Computed values

Q: What does r²SCAN give for Ra2YIrO6 in #225?
A: The reflectance (450 nm) is 22 %, the reflectance (550 nm) is 19 %, the reflectance (633 nm) is 18 % and the reflectance (650 nm) is 17 %.

Task: estimate the r²SCAN result for Y2CuZn3 in #25.
Answer: reflectance (450 nm) 38 %, reflectance (550 nm) 67 %, reflectance (633 nm) 71 % and reflectance (650 nm) 72 %

Task: estimate the r²SCAN result for Ti2FeCo in #225.
Answer: reflectance (450 nm) 51 %, reflectance (550 nm) 53 %, reflectance (633 nm) 55 % and reflectance (650 nm) 55 %

Q: What does r²SCAN give for Pd2PtCu4 in #71?
A: The reflectance (450 nm) is 56 %, the reflectance (550 nm) is 61 %, the reflectance (633 nm) is 63 % and the reflectance (650 nm) is 64 %.

Task: estimate the r²SCAN result for Pd5In2Bi in #139.
Answer: reflectance (450 nm) 48 %, reflectance (550 nm) 56 %, reflectance (633 nm) 61 % and reflectance (650 nm) 63 %

Task: estimate the r²SCAN result for Ca4Pd3Zn in Pmm2.
Answer: reflectance (450 nm) 48 %, reflectance (550 nm) 58 %, reflectance (633 nm) 59 % and reflectance (650 nm) 60 %

Task: estimate the r²SCAN result for HfZrAs2S2 in #44.
Answer: reflectance (450 nm) 42 %, reflectance (550 nm) 45 %, reflectance (633 nm) 44 % and reflectance (650 nm) 42 %

Task: estimate the r²SCAN result for LaRhPdGe2 in P4/nmm.
Answer: reflectance (450 nm) 46 %, reflectance (550 nm) 49 %, reflectance (633 nm) 51 % and reflectance (650 nm) 52 %